{"formula": "monoclinic NiV2S4", "sg": "C2/m", "case": "Ni–V antisite pair, charge: 0", "xc": "r2SCAN", "E_f (close antisite pair) [eV]": 0.28}
{"formula": "wurtzite MgTe", "sg": "P63mc", "case": "Mg–Te antisite pair, charge: 0", "xc": "r2SCAN+rVV10", "remark": "ends as another defect, in which an exchanged atom lies far from the site that it was given", "E_f (close antisite pair) [eV]": 7.77}
{"formula": "LiN3", "sg": "C2/m", "case": "Li and N on each other's sites, charge: 0", "xc": "r2SCAN", "remark": "ends as another defect, in which an exchanged atom lies far from the site that it was given", "E_f (close antisite pair) [eV]": 2.82}
{"formula": "cubic ordered ZnSe0.75S0.25", "sg": "P-43m", "case": "S–Se antisite pair, charge: 0", "xc": "r2SCAN", "E_f (close antisite pair) [eV]": -0.03}
{"formula": "hexagonal GdTa7O19", "sg": "P-6c2", "case": "Gd–Ta antisite pair, charge: 0", "xc": "r2SCAN", "E_f (close antisite pair) [eV]": 2.44}
{"formula": "ThCr2Si2-type BaRu2As2", "case": "As–Ru antisite pair, charge: 0", "xc": "r2SCAN", "E_f (close antisite pair) [eV]": 5.07}
{"formula": "tetragonal TaW7", "sg": "P4/mmm", "case": "Ta–W antisite pair, charge: 0", "xc": "r2SCAN", "E_f (close antisite pair) [eV]": 0.03}
{"formula": "monoclinic Sr4Zr4O11", "sg": "Pm", "case": "Sr–Zr antisite pair, charge: 0", "xc": "r2SCAN", "E_f (close antisite pair) [eV]": 2.88}
{"formula": "tetragonal HfNb2Si2", "sg": "P4/mbm", "case": "Hf–Nb antisite pair, charge: 0", "xc": "r2SCAN", "E_f (close antisite pair) [eV]": 0.30}
{"formula": "stannite Cu2CdSnS4", "case": "Cd–Cu antisite pair, charge: 0", "xc": "r2SCAN", "E_f (close antisite pair) [eV]": 0.26}
{"formula": "monoclinic Y3RuSi3", "sg": "C2/m", "case": "Ru–Si antisite pair, charge: 0", "xc": "r2SCAN", "E_f (close antisite pair) [eV]": 2.48}
{"formula": "monoclinic Al2V4O9", "sg": "C2/c", "case": "Al–V antisite pair, charge: 0", "xc": "r2SCAN+U", "E_f (close antisite pair) [eV]": 0.04}